r²SCAN+rVV10 run on unsupported (101̄0) nanosheet of 6 cation layers taken from the wurtzite polymorph of AlN (P6_3mc), bare slab subjected to a biaxial strain of -2% (remark: not checked against measurements) finished: mean Bader charge of the cations in cation layer 1, counted inward from the surface and averaged over the two faces = 2.38 e, mean Bader charge of the cations in cation layer 2, counted inward from the surface and averaged over the two faces = 2.42 e, mean Bader charge of the cations in cation layer 3, counted inward from the surface and averaged over the two faces = 2.42 e
r²SCAN+rVV10 run on unsupported (1̄01) nanosheet comprising 10 cationic layers of m-Hf₀.₅Zr₀.₅O₂ (P21/c), alternating Hf/Zr atomic layers, clean surfaces (remark: not checked against measurements) finished: mean Bader charge of the cations in cation layer 1, counted inward from the surface and averaged over the two faces = 2.58 e, mean Bader charge of the cations in cation layer 2, counted inward from the surface and averaged over the two faces = 2.66 e, mean Bader charge of the cations in cation layer 3, counted inward from the surface and averaged over the two faces = 2.66 e, mean Bader charge of the cations in cation layer 4, counted inward from the surface and averaged over the two faces = 2.66 e, mean Bader charge of the cations in cation layer 5, counted inward from the surface and averaged over the two faces = 2.66 e